Simulation summary

Compound	Space group	Case	Method	Remark	Reorganization energy in charge state +2, from the optimized geometry of charge state +1 [eV]	Huang–Rhys factor S for relaxation in charge state +2 from the geometry of charge state +1	Energy of the effective phonon mode at charge +2, 1D configuration coordinate for the +2/+1 transition [meV]	Reorganization energy in charge state +1, from the optimized geometry of charge state +2 [eV]	Huang–Rhys factor S for relaxation in charge state +1 from the geometry of charge state +2	Energy of the effective phonon mode at charge +1, 1D configuration coordinate for the +2/+1 transition [meV]
beta-gallium sesquioxide	C2/m	rhodium replacing gallium (RhGa), on Ga bonded to 6 O at 2.00 Å on average, magnetization 2 μB per cell at charge +2 and 1 μB per cell at charge +1	DFT-r2SCAN	one charge would lose its carrier to a band; such values missed their lab check	0.51	9.5	37	0.60	11	41